{"compound": "reaction Ir(CH2CHCH2)(CO)3(g) + 6 N2O(g) → Ir(s) + 3 CO2(g) + 3 CO(g) + 5/2 H2(g) + 6 N2(g)", "method": "r2SCAN+rVV10//rev-vdW-DF2", "remark": "this method missed its lab check, putting depositions too far uphill", "reaction energy (electronic) [eV]": -12.09, "ΔG_rxn (200 °C, each gas at 1 bar) [eV]": -17.80, "ΔG_rxn (300 °C, each gas at 1 bar) [eV]": -18.81, "ΔG_rxn (400 °C, each gas at 1 bar) [eV]": -19.83}
{"compound": "reaction Co(acac)2(g) + 2 SiH2Cl2(g) → CoSi2(s) + 2 CH3CCH(g) + 2 HCHO(g) + 2 CO(g) + H2(g) + 4 HCl(g)", "system": "acac: acetylacetonate", "method": "rev-vdW-DF2", "remark": "this method missed its lab check, putting depositions too far uphill", "reaction energy (electronic) [eV]": 9.85, "ΔG_rxn (200 °C, each gas at 1 bar) [eV]": 3.36, "ΔG_rxn (300 °C, each gas at 1 bar) [eV]": 2.17, "ΔG_rxn (400 °C, each gas at 1 bar) [eV]": 0.99}
{"compound": "reaction NiCp2(g) + 10 O2(g) → Ni(s) + 10 CO2(g) + 5 H2(g)", "method": "r2SCAN+rVV10//rev-vdW-DF2", "remark": "this method missed its lab check, putting depositions too far uphill", "reaction energy (electronic) [eV]": -40.50, "ΔG_rxn (200 °C, each gas at 1 bar) [eV]": -42.93, "ΔG_rxn (300 °C, each gas at 1 bar) [eV]": -43.32, "ΔG_rxn (400 °C, each gas at 1 bar) [eV]": -43.74}
{"compound": "the reaction Cu(hfac)2(g) + [AlCl3]2(g) + 21/2 H2(g) → CuAl(s) + Al(hfac)Cl2(g) + CH3CCH(g) + C2H4(g) + 4 HCl(g) + 2 H2O(g) + 6 HF(g)", "system": "hfac: hexafluoroacetylacetonate", "method": "r2SCAN+rVV10//rev-vdW-DF2", "remark": "this method missed its lab check, putting depositions too far uphill", "reaction energy (electronic) [eV]": -0.41, "ΔG_rxn (200 °C, each gas at 1 bar) [eV]": -2.26, "ΔG_rxn (300 °C, each gas at 1 bar) [eV]": -2.87, "ΔG_rxn (400 °C, each gas at 1 bar) [eV]": -3.45}
{"compound": "the reaction TiBr4(g) + 8 SiH2I2(g) → TiSi2(s) + 4 SiI4(g) + 2 SiBr2(g) + 8 H2(g)", "method": "rev-vdW-DF2", "remark": "this method missed its lab check, putting depositions too far uphill", "reaction energy (electronic) [eV]": 2.39, "ΔG_rxn (200 °C, each gas at 1 bar) [eV]": -0.04, "ΔG_rxn (300 °C, each gas at 1 bar) [eV]": -0.48, "ΔG_rxn (400 °C, each gas at 1 bar) [eV]": -0.93}